- double perovskite Cs2NaYbCl6, substitutional Br impurity at the Cl site (BrCl), 1-in-24 replacement: LDA D(E) averaged from about 0.4 eV below to about 0.4 eV above E_F 1.777 states/eV per atom
- ZnSnO3 [R3m]: HSE06+D3(BJ) (remark: doubtful: it includes the strain energy of another functional's geometry) E_f -1.50 eV atom⁻¹
- TaNbWMo [P4mm], (110) surface, 4.5 Å film: TM WF 4.61 eV
- (010) La5CoAu2 surface [Pbam], 12.4 Å slab: r2SCAN surface energy σ 0.81 J/m^2